DFT results

clean W(110) vs. SiOCH modelled as methylated a-SiO2 with 2.8 Si-CH3/nm² and 1.4 OH/nm², initial uptake of WF6 with no inhibitor, gas-phase precursor at a pressure of 10 Pa by transition-state theory on r2SCAN+rVV10 (no better than guessing on published processes) (remark: this method missed its lab check on sticking probabilities; first steps on ideal surfaces, not a film's selectivity; one patch of a glass that a learned potential made; the slab may have a lower form; this approach missed its lab check on selectivity) -> log10 of the relative uptake rate on W(110) versus SiOCH at 250 °C 7.7, log10 of the relative uptake rate on W(110) versus SiOCH at 400 °C 6.9, log10 of the relative uptake rate on W(110) versus SiOCH at 550 °C 6.4